## AlSbSiO<sub>5</sub> (C2/c)
HSE06+D3 results
formation energy: -2.43 eV per atom

## ordered Sr<sub>0.5</sub>Ca<sub>0.5</sub>PbO<sub>3</sub> (R3)
DFT-HSE06 results
formation energy: -1.72 eV per atom